Simulation summary

At the r2SCAN-L level, Zn substituting for Ge in V6GeSb [Pm-3] (1 in 4) (remark: doubtful: it includes the strain energy of another functional's geometry) shows a substitution energy of 1.71 eV. At the DFT (PBEsol) level, a (11-20)-oriented C40 titanium disilicide surface (3.9 Å slab) shows a mean density of states in a window of roughly ±0.2 eV centred on EF of 0.765 states/eV per atom. According to r2SCAN meta-GGA, neutral V_Ru in SrRuSi3 [I4mm, No. 107] (25-site supercell, all Δμ = 0 relative to the elemental phases) has a defect formation energy of 1.95 eV. According to rev-vdW-DF2, B_N (site 1 of 2) in Hf4CN2 [I-4m2, No. 119] (1/10 substitution) (remark: doubtful: it includes the strain energy of another functional's geometry) has a substitution energy of 2.67 eV.